DFT results

| compound | space group | case | functional | remark | result |
|---|---|---|---|---|---|
| cubic C₃Sc₄ | #220 | Ti_Sc center, substitution level 1/32 | rev-vdW-DF2 | doubtful: it includes the strain energy of another functional's geometry | ΔE_sub 0.4 eV |
| monoclinic CuSi₄Ti₄ (010) surface | #12 | 3.6 Å thin film | DFT-PBEsol | - | surface energy σ 2.5 J/m^2 |